{"formula": "HfO2", "sg": "Pca21", "case": "C–F defect pair (CO–FO), net charge +1, oxygen site of coordination number 3, defect symmetry C1", "xc": "RPBE at r²SCAN's lattice", "remark": "the structure may be metastable in r2SCAN", "d(C–O) at the defect (96-atom host supercell, 1 k-point) [Å]": 1.629, "average distance between the defect F and its 2 neighbouring Hf atoms in a supercell of 96 lattice sites sampled at a single k-point [Å]": 2.176}